Calculated properties

We ran a dielectric-dependent hybrid + spin-orbit coupling on the junction between SrZrO3 and Ba0.5Pb0.5TiO3, pseudomorphic on YInO3(001) and found that its barrier height for holes going from SrZrO3 to Ba0.5Pb0.5TiO3 is -1.337 eV, its theoretical E_g(SrZrO3) is 5.872 eV and its theoretical E_g(Ba0.5Pb0.5TiO3) is 2.610 eV. We ran r2SCAN+rVV10 on Pd2B(101) (Pnnm) on a GaN(11-20) (P6_3mc) substrate and found that its shortest film–substrate distance is 2.15 angstrom and its interfacial dipole shift is 0.32 eV.